## surface dissociation step CH3C* + * → CH2C* + H* on Al/Co-terminated CoAl(110)
rev-vdW-DF2 results
remark: not checked against measurements
reaction energy E_rxn, non-interacting separate adsorbates: -0.20 eV

## a-SiO2 with a surface OH coverage of 4.1 per nm², MoCl5 adsorbed on a full inhibitor layer of phenylphosphonic acid (bound by PhPO3H2 + OH* → PC6H6O3* + H2O; 3.4 per nm²), cell footprint 1.45 nm², gas pressure set to 10 Pa
transition-state theory on r²SCAN+rVV10 results
remark: not checked against measurements; one patch of a glass that a learned potential made; the slab has a lower form; with estimated vibrations
log₁₀ of the equilibrium fractional surface coverage of the undissociated molecule at 400 °C, reactions excluded: -8.9

## gaseous WF4, name: tungsten tetrafluoride
ωB97X-D3(BJ) results
zero-point vibrational energy (ZPVE): 0.239 eV
lowest vibrational frequency in the harmonic approximation: 97 cm-1
highest normal-mode frequency (harmonic): 756 cm-1

## Pt in place of one Ni atom 2.1 Å below the Al/Ni-terminated NiAl(110) surface
r²SCAN+rVV10 on rescaled rev-vdW-DF2 geometries results
remark: the same calculation in rev-vdW-DF2 missed its lab check on pure metals
E_f(Pt_Ni) vs. solid Pt and FM bulk Ni: -0.67 eV
segregation energy relative to the equivalent site 4.2 Å below the surface (negative if this site is favored): -0.14 eV

## diamond cubic Si (Fd-3m), Ga substitutional next to C at an interstitial site, charge 0, spin 1/2, about C2v symmetry, nucleus: Si with 1 Ga at 2.32 Å and 3 Si at 2.33 to 2.34 Å, 3.51 Å from the atom with the most spin, mean of 2 alike
r²SCAN on HSE06 geometries results
remark: the isotropic part lacks core polarization
isotropic HFCC of ²⁹Si: -42.8 MHz
²⁹Si dipolar hyperfine coupling T (A∥ = a_iso + 2T): -4.57 MHz

## amorphous Si3N4 film surface with NH2 and NH site densities of 4.3 and 4.3 nm⁻², respectively, (ethylcyclopentadienyl)(pyrrolyl)ruthenium adsorbed on a full inhibitor layer of acetylacetone (enol) (bound by Hacac + NH2* → C5H7O2* + NH3; 3.4 per nm²), 1.16 nm² surface unit cell
transition-state theory on ωB97M-V//r²SCAN+rVV10 results
remark: not checked against measurements; one patch of a glass that a learned potential made; the slab has a lower form; with estimated vibrations
Arrhenius activation energy of molecular desorption at 250 °C: 0.72 eV
base-10 logarithm of the rate constant for desorption of the intact molecule in s⁻¹ at 150 °C: 9.4
base-10 logarithm of the rate constant for desorption of the intact molecule in s⁻¹ at 250 °C: 11.0
base-10 logarithm of the rate constant for desorption of the intact molecule in s⁻¹ at 350 °C: 12.1

## (0001)-oriented wurtzite Al0.75Sc0.25N between short-circuited silicon-terminated CoSi2(111) electrodes, 8 cation planes thick, ordered alloy with zigzag chains of the rarer cation, fluorite-type CoSi2 strained to fit the film, abrupt single-domain model
PBEsol with a finer k-mesh on r²SCAN+rVV10 geometries results
remark: the same calculation in r2SCAN+rVV10 missed its lab check; an electrode reconstructed; includes any change in the interface's bonding
change in electron Schottky barrier height on polarization reversal (P away from minus toward the electrode): -0.40 eV

## a-InGaZnO4 at a low density of 4.75 g/cm³, In atom (neighbours O at 2.01, 2.05, 2.09 and 2.10 Å; nearest metal In at 3.22 Å; 2.15 Å from the defect) at an O vacancy (charge +2; the missing O was bonded to 2 In and 1 Ga; nearest metals In at 2.1 Å, In at 2.3 Å, Ga at 2.7 Å, Ga at 3.3 Å and Ga at 3.9 Å)
r²SCAN results
remark: such values missed their lab check, which had only other elements; a learned potential made the glass
C_Q (e²qQ/h) of ¹¹⁵In: 235 MHz
quadrupolar asymmetry parameter η_Q: 0.71

## gaseous SnClBr2, name: dibromochlorotin
binary-encounter-Bethe (BEB) theory on Hartree-Fock orbitals with an ωB97M-V threshold results
remark: not checked against measurements
total electron-impact ionization cross section Q_ion(70 eV): 14.2 Å²
total electron-impact ionization cross section Q_ion(100 eV): 13.3 Å²
total electron-impact ionization cross section Q_ion(200 eV): 9.90 Å²
total electron-impact ionization cross section Q_ion(500 eV): 5.53 Å²
total electron-impact ionization cross section Q_ion(1000 eV): 3.28 Å²

## OH-terminated m-ZrO2(-111) (4.5 bridging OH nm⁻²), O atom (in C6H18N3O3Zr; bonded to 2 O) of the adsorbed product of the step O-Zr(NMe2)3* + O3 → O-Zr(NMe2)2(NMeCH2-OOOH)* (earlier: Zr(NMe2)4 binds at O-H and loses NMe2 as HNMe2), θ = 0.75 nm⁻²
r²SCAN+rVV10 results
remark: the product may have lower forms
O-O bond length (min): 1.43 Å
largest bonded O–O distance: 1.47 Å
z − z(top heavy atom of the adsorbate-free surface): 2.1 Å

## gaseous GeMe2(vinyl), name: dimethyl(vinyl)germanium
ωB97M-V//ωB97X-D3(BJ) results
change in cation energy upon geometry optimization from the neutral structure: -0.93 eV
anion relaxation energy (E_relaxed − E_neutral geometry): -0.63 eV

## the aqueous equilibrium [Cu(C6H4O2)(H2O)2] ⇌ [Cu(C6H4O2)(OH)(H2O)]⁻ + H⁺, ligand, in any protonation state: catecholate
r²SCAN-D4/SMD//B3LYP-D4 with 12 explicit outer waters results
remark: the same calculation in ωB97M-V/SMD missed its lab check; the method's mean absolute error on like measurements is 2.6 log units; a ligand is largely a radical, so the oxidation state is only formal
pK_a at 25 °C: 1.3

## adsorbate-free Mo (110) facet, adsorbed atomic Cl, θ = 0.89 nm⁻²
r²SCAN on r²SCAN+rVV10 geometries results
work function with the adsorbate present: 4.57 eV

## Cu2O(100) with bridging OH at an areal density of 5.6/nm², standing in for copper's native oxide, reaction O-H* + HfCl4 → O-HfCl3* + HCl at a full inhibitor layer of aniline (bound by aniline + OH* → C6H6N* + H2O; 4.2 per nm²), cell footprint 1.43 nm², gas pressure set to 10 Pa
transition-state theory on rev-vdW-DF2//r²SCAN+rVV10 results
remark: not checked against measurements; with estimated vibrations
log10(k/s⁻¹) from the adsorbed state at 250 °C: -5.5

## corundum (Al2O3), La-on-Al substitution, charge-neutral defect, La displaced from the lattice site after relaxation
r²SCAN + T-matrix results
remark: not checked against measurements
frequency of resonant phonon scattering: 3.6 THz

## atomic Si adsorbed on Si/Ti-terminated Ti5Si3(0001)
rev-vdW-DF2 results
remark: the program warned about an electronic state
Bader net charge Q_ads: -0.76 e
adsorption-induced work function shift Δφ for a surface area of 1.44 nm² per adsorbate: 0.17 eV
ω_max of the adsorbate (harmonic): 290 cm-1

## aqueous cleavage of the Zr-O bond of Zr(OH)3-OSi(OH)3 (a cluster model of a silicate of Zr) by water, hydrolytic cleavage in neat water with 3 additional explicit waters
PBE0-D3(BJ)/SMD//B3LYP-D4 results
remark: this method missed its lab check; includes the metal's uptake of water; the metal may hold too few waters; forms with a further bridge, which can be much lower, were left out
free energy of the pre-reaction complex with respect to the isolated reactants at 25 °C: -25.9 kJ/mol
free energy change from the separate reactants to the Zr-O bond-breaking transition state at 25 °C: 17.8 kJ/mol
Gibbs free energy of the product complex relative to the separated reactants at 25 °C: -4.5 kJ/mol

## dual cation-doped m-Hf0.5Zr0.5O2 (P21/c) with Y on 3.12% and Sc on 3.12% of cation sites and charge-compensating vacancies on 1.56% of O sites, 0 GPa, Hf15Zr15YScO63 quasirandom supercell, single configuration
r²SCAN+rVV10 results
mean Born effective charge on Y atoms: 3.95 e
mean Born effective charge on Hf atoms: 5.15 e
mean Born effective charge on Zr atoms: 5.23 e
mean Born effective charge on Sc atoms: 3.80 e
mean Born effective charge on O atoms: -2.59 e

## amorphous oxide with a metal composition of In:Ga:Zn = 1:3:6, O atom (bonded to 4 Zn; 2.71 Å from the defect) at an O vacancy holding one H (charge -1; as H on metal; the missing O was bonded to 2 Ga and 2 Zn; nearest metals Ga at 1.8 Å, Ga at 2.2 Å, Zn at 2.4 Å, Zn at 2.6 Å and Zn at 2.9 Å)
LAK on r²SCAN geometries results
remark: such values missed their lab check; a learned potential made the glass; metals trap two of the electrons, and in HSE06 such forms are almost never as stable as charge +1
¹⁷O C_Q: -2.61 MHz

## near-interface oxygen vacancy in a-Al2O3/a-InGa3Zn2O8, 3-coordinated site (all Al) in amorphous Al2O3, 4.0 Å away from interface 2
HSE06 results
remark: one site in one model
net magnetic moment (spin only) in charge state +1: 1 μ_B
shortest Al···Al separation across the vacancy, charge state +1: 3.02 Å
Hirshfeld spin population of the most spin-polarized atom, Al, charge state +1: 0.33 μ_B

## a-HfO2 with a surface OH coverage of 6.7 per nm², reaction O-H* + HfCp2Me2 → O-Hf(C5H5)Me2* + CpH (HfCp2Me2 = bis(cyclopentadienyl)dimethylhafnium) at a full inhibitor layer of aniline (bound by aniline + OH* → C6H6N* + H2O; 4.2 per nm²), cell footprint 1.19 nm², gas pressure set to 10 Pa
transition-state theory on ωB97M-V//r²SCAN+rVV10 results
remark: not checked against measurements; from a constrained structure, not a true saddle; one patch of a glass that a learned potential made; the final products' energy is unknown; with estimated vibrations
log₁₀ of the net reaction rate per surface site (s⁻¹) at 150 °C, side reactions ignored: -63.4
log₁₀ of the net reaction rate per surface site (s⁻¹) at 250 °C, side reactions ignored: -51.8
log₁₀ of the net reaction rate per surface site (s⁻¹) at 350 °C, side reactions ignored: -43.9

## indium zinc oxide (amorphous, 1 In per 3 Zn), Zn atom (neighbours O at 1.94, 1.98 and 2.01 Å; H at 1.64 Å; nearest metal Zn at 2.90 Å; 1.64 Å from the defect) at an O vacancy holding one H (charge +1; as H on metal; the missing O was bonded to 2 In and 1 Zn; nearest metals Zn at 1.8 Å, In at 2.1 Å, Zn at 2.7 Å, In at 2.7 Å and Zn at 2.9 Å)
HSE06 ΔSCF on r²SCAN geometries results
remark: not checked against measurements; a learned potential made the glass; includes a lasting rearrangement of the glass; without the cell's charged background, about 0.2 eV higher per unit of positive charge
Zn 2p core-level binding energy shift relative to the Zn average in the defect-free film: 0.16 eV

## cubic RuAl (Pm-3m), freestanding 0.42-nm-thick (110)-oriented thin film, number of atomic layers N = 2
r²SCAN results
remark: this method missed its lab check on elements' work functions
Φ: 4.60 eV

## aniline adsorbed on bare TiN(111), ending in Ti, molecular adsorption, coverage 1.08 nm⁻²
vdW-DF2 results
remark: the same calculation in r2SCAN+rVV10 missed its lab check; the program warned about an electronic state
adsorption energy, negative when adsorption is favourable: -2.60 eV

## gas-phase dissociation GeCp(OH) → Ge(OH) + Cp
PBE0-D3(BJ)//ωB97X-D3(BJ) results
remark: not checked against measurements
bond dissociation energy at 0 K: 2.82 eV

## monoclinic (P21/c) HfO2 with Nd on 18.8% of the cation sites and compensating vacancies on 4.69% of the O sites, stress-free, one quasi-random Hf26Nd6O61 cell
LDA results
remark: not checked against measurements
mean electronic dielectric constant: 4.85

## bare (110) face of tungsten, reaction RuO4 → RuO3* + O*, cell footprint 1.13 nm², gas pressure set to 10 Pa
transition-state theory on optB88-vdW//r²SCAN+rVV10 results
remark: r2SCAN+rVV10 missed its lab check on sticking probabilities; a higher saddle may lie on the way; a lower, reacted state exists; an upper limit; no saddle was found; other bonds change too
log₁₀ of the net reaction rate per surface site (s⁻¹) at 150 °C, side reactions ignored: 4.3
log₁₀ of the net reaction rate per surface site (s⁻¹) at 250 °C, side reactions ignored: 4.3
log₁₀ of the net reaction rate per surface site (s⁻¹) at 350 °C, side reactions ignored: 4.2
log₁₀ of the net reaction rate per surface site (s⁻¹) at 450 °C, side reactions ignored: 4.2

## unsupported 10-cation-layer slab model of the rutile (P42/mnm) TiO2 (001) surface, 2×2 cell, with 2 × (O replaced by 2 F) on each face per 84 Å² cell
one-shot HSE06 on r²SCAN+rVV10 orbitals and geometries results
remark: not checked against measurements; the k-mesh can miss a band edge
ionization energy averaged over both surfaces: 8.51 eV

## surface formed by adsorbing HBr on bare InP(110) at an areal density of 8.2 nm⁻², surface unit cell of 1.47 nm²
r²SCAN+rVV10 results
remark: a rebuilt layer, which a real surface needn't reach
⟨q_Bader⟩, added Br, CN_In = 1: -0.56 e
mean Br-In bond length for added Br bonded to 1 In: 2.522 Å

## clean NiSi(010) (Pnma setting, b the shortest axis), S atom (in CH3S; bonded to C, and to 2 Si of the surface) of reacted MeSH (split into CH3S (on Si) and H (on Si)), θ = 0.89 nm⁻²
RPBE ΔSCF on r²SCAN+rVV10 geometries results
remark: its lab check passed, but had no case like this; the thin slab distorts; the surface is metastable, as it has a lower form; other products may be lower
BE(S 2p3/2) relative to the Fermi edge with single-line experimental calibration: 162.86 eV

## hexagonal AlN (P63mc), wurtzite-type, sheared along [0001] on (10-10) with the remaining stresses relaxed to zero
r²SCAN results
shear modulus G at small strain: 124 GPa

## cubic TiC (Fm-3m), Mn dissolved, Δμ_i ≤ 0 and vacancy E_f ≥ 0 as the only bounds on the rich limits, no limits from other compounds
RPBE on r²SCAN geometries results
remark: the same calculation in r2SCAN missed its lab check; this route is in doubt
equilibrium activation energy Q for diffusion via C vacancies in the Ti-rich limit, measured from its lowest-energy site: 4.53 eV
equilibrium activation energy for diffusion by the C vacancy mechanism, relative to its most stable site (C-rich limit): 6.03 eV